Calculated properties

product complex of the gas-phase ligand exchange PtH(CH3)2Cp + AlH3 → PtH2(CH3)Cp + AlH2(CH3), singlet spin state by r2SCAN-D4//ωB97X-D3(BJ) (remark: not checked against measurements) -> ΔH(298 K) relative to separated reactants -117.5 kJ/mol
the reactant complex of the gas-phase insertion TiI4 + SiHCl → Ti(SiHClI)I3, singlet by r2SCAN-D4//ωB97X-D3(BJ) (remark: not checked against measurements) -> ΔH(298 K) relative to separated reactants -79.0 kJ/mol
intermediate of the gas-phase ligand exchange Ti(CH3)2Cp2 + AlCl3 → Ti(CH3)2CpCl + AlCpCl2, singlet spin state, old bonds retained alongside the new by ωB97M-V//ωB97X-D3(BJ) (remark: not checked against measurements) -> ΔH(298 K) relative to separated reactants -12.3 kJ/mol
gas-phase ligand-exchange intermediate (reactants IrHF5 + BH3, products IrH2F4 + BH2F), quartet, whose only reacting bonds are the old B-H and the new B-F by PBE0-D3(BJ)//ωB97X-D3(BJ) (remark: not checked against measurements; strong spin-orbit coupling is left out) -> ΔH(298 K) relative to separated reactants -180.9 kJ/mol
pre-reaction complex of the gas-phase protolysis Ir(OH)2F4 + H2O → Ir(OH)3F3 + HF, quartet state by r2SCAN-D4//ωB97X-D3(BJ) (remark: not checked against measurements; strong spin-orbit coupling is left out) -> ΔH(298 K) relative to separated reactants -56.4 kJ/mol
pre-reaction complex of the gas-phase protolysis Hf(NH2)3I + NH3 → Hf(NH2)4 + HI, singlet spin state by r2SCAN-D4//ωB97X-D3(BJ) (remark: not checked against measurements) -> ΔH(298 K) relative to separated reactants -64.1 kJ/mol
the reactant complex of the gas-phase ligand exchange SiH2F2 + BH3 → SiH3F + BH2F, singlet by ωB97M-V//ωB97X-D3(BJ) (remark: not checked against measurements) -> ΔH(298 K) relative to separated reactants -59.8 kJ/mol
product complex of the gas-phase protolysis Ni(CH2CHCH2)Cp + CH3C(O)OH → Ni(CH3C(O)O)Cp + CH3CHCH2, singlet spin state by PW6B95-D3(BJ)//ωB97X-D3(BJ) (remark: not checked against measurements) -> ΔH(298 K) relative to separated reactants -44.8 kJ/mol